Computed values

A 2D slab of Nb3Te2 in I4/mmm, tetragonal (2 ML) was studied in r2SCAN+D3(BJ) (remark: doubtful), where its E_vac − EF equals 3.83 eV. Ga4Se4TeS in Pmm2 was studied in HSE06 hybrid DFT, where its lattice parameter a equals 7.162 Å, its unit-cell edge length b equals 7.168 Å, its c equals 11.13 Å, its volumetric mass density equals 4.386 g cm⁻³, its avg. NN distance rNN equals 2.383 Å and its average distance from Ga to its 4 nearest neighbors equals 2.443 Å. Sb substituting for Si (site 4 of 4) in NbW3Si8 in P4/mmm (1 in 32) was studied in DFT (PBEsol), where its near-Fermi-level density of states (DOS, window half-width ≈ 0.4 eV) equals 0.200 states/eV per atom. Within DFT (PBEsol), a (110) slab of Ag4Cu in I4/m, tetragonal (13.4 Å thick) is found to have a surface energy σ of 1.26 J/m^2.